Crystal & Space group & Theory & Volume [Å³/atom] \\
\hline
TaNb$_{11}$ & P2/m & PET-OMat-S (machine-learned potential) & 18 \\
Ni5Pd3Cu4Sn4 & Pmmm & GGA-PBEsol & 14 \\
Nb3C2 & P4/mbm & HSE & 12 \\
Zn$_{3}$Al$_{4}$Ga & R-3m & HSE & 16 \\
Mn$_{3}$Co$_{2}$ & C2/m & PET-OMat-S (machine-learned potential) & 11 \\
HfMoSi & P-62m & r²SCAN & 16 \\
Ag$_{5}$Cu$_{2}$Au & Pmm2 & EAM (force field) & 16 \\
ZrTaW$_{4}$ & P6$_{3}$mc & HISS & 18 \\